At the rev-vdW-DF2 level, Ti at the coincidence interface of Cu(111) with two sheets of 2H-MoS2 (one solute atom per 1.04 nm², matched at 19:12 surface cells, rotated by 6.6°, MoS2 strained by -0.2% and -0.2%) (remark: the same calculation in r2SCAN missed its lab check; an idealized interface, with no sites tried inside the MoS2; includes a transfer of charge that parted faces wouldn't have) shows a change in ideal work of separation per segregant atom, Rice-Wang thermodynamic model, segregant on the MoS2 fracture surface (negative if embrittling) of 3.12 eV. According to GGA-PBEsol, Ti-doped Σ5 (001) twist grain boundary in fcc Al (one solute atom per 0.80 nm²) (remark: only its sign in r2SCAN was checked against measurements; may depend on the cell's size) has a solute-induced change in the work of separation per solute atom in the Rice-Wang model, lowest-energy site on either fracture surface (negative = embrittling) of 0.25 eV. According to GGA-PBEsol, S segregated to the coincidence interface between Mo(110) and Ti(0001) (one solute atom per 1.05 nm², matched at 15:14 surface cells, rotated by 0.4°, Ti strained by 1.4% and -0.6%) (remark: the same calculation in r2SCAN missed its lab check; an idealized interface, with no sites tried inside the Ti; the partner has distorted; a lower, rearranged form isn't counted) has a ΔW_sep per solute atom (Rice-Wang), solute on the Ti fracture surface, negative for embrittlement of -0.83 eV. At the GGA-PBEsol level, interstitial boron at the coincidence boundary between the (110) face of tetragonal WSi2 and the N-terminated TiN(111) surface (one solute atom per 0.71 nm², matched at 4:9 surface cells, rotated by 0.2°, TiN strained by 1.2% and 0.4%) (remark: the same calculation in r2SCAN missed its lab check; an idealized interface, with no sites tried inside the TiN; the fracture surfaces are metastable) shows a change in ideal work of separation per segregant atom, Rice-Wang thermodynamic model, segregant on the TiN fracture surface (negative if embrittling) of -2.11 eV. According to GGA-PBEsol, Mn replacing Co at the Σ3 (112)[1-10] symmetrical tilt grain boundary in C1 CoSi2 (one solute atom per 1.04 nm²) (remark: not checked against measurements; the fracture surfaces are metastable) has a Δ(2γ_int) per solute atom in the Rice-Wang model, solute in the as-cleaved position (negative = embrittling) of -0.05 eV. At the GGA-PBEsol level, molybdenum on Ru sites in the RuAl(110) / Si-terminated 3C-SiC(111) coincidence interface (one solute atom per 1.64 nm², matched at 13:20 surface cells, rotated by 16.1°, SiC strained by 0.8% and -1.3%) (remark: the same calculation in r2SCAN missed its lab check; an idealized interface, with no sites tried inside the SiC; includes a transfer of charge that parted faces wouldn't have) shows a change in ideal work of separation per segregant atom, Rice-Wang thermodynamic model, segregant on the SiC fracture surface (negative if embrittling) of 1.35 eV. At the r²SCAN level, Y at the (10-12)[1-210] symmetric tilt grain boundary in hcp Ru (one solute atom per 0.69 nm²) (remark: only its sign was checked against measurements) shows a Δ(2γ_int) per solute atom in the Rice-Wang model, solute in the as-cleaved position (negative = embrittling) of -1.00 eV and a Δ(2γ_int), solute left at its as-cleaved site of -0.23 J/m^2. At the RPBE level, Mn segregated to the coincidence interface between Cu(111) and Mo(110) (one solute atom per 1.11 nm², matched at 10:8 surface cells, rotated by 5.3°, Mo strained by 0.3% and -1.7%) (remark: the same calculation in r2SCAN missed its lab check; an idealized interface, with no sites tried inside the Mo; the conductor would break within itself first) shows a ΔW_sep per solute atom (Rice-Wang), solute on the Mo fracture surface, negative for embrittlement of 0.42 eV.